DFT results

formula & symmetry & system & method & net spin moment [μB per atom] \\
\hline
CoSi2 & P-3m1, no. 164 & cell parameters taken from CoGe2 & GGA-PBEsol & 0.00 \\